Computed values

At the HSE06 on r²SCAN geometries level, an O atom (bonded to 1 In, 1 Ga and 1 Zn; 3.52 Å from the defect) at interstitial H (charge -1; as a hydroxyl; nearest metals Zn at 2.6 Å, Zn at 2.7 Å, In at 2.7 Å, In at 2.9 Å and Zn at 3.4 Å) in non-crystalline InGaZnO<sub>4</sub> (remark: such values missed their lab check; a learned potential made the glass; it may ionize in a larger cell; metals trap two of the electrons, and in HSE06 such forms are almost never as stable as charge +1) shows a ¹⁷O QCC (C_Q) of 4.81 MHz.